DFT results

Q: What does ωB97M-V/SMD//B3LYP-D4 with 12 explicit outer waters give for aqueous [RuO2F3(H2O)]⁻ (octahedral, triplet)?
A: The net intrinsic atomic orbital charge of the outer-sphere water molecules is -0.03 e.

Q: What does ωB97M-V/SMD//B3LYP-D4 with 12 explicit outer waters give for [Pt(C2H3O2)(H2O)3]⁺(aq) (square planar, singlet, ligand bound by 1 carboxyl O; ligand, in any protonation state: acetate)?
A: The net intrinsic atomic orbital charge of the outer-sphere water molecules is 0.42 e.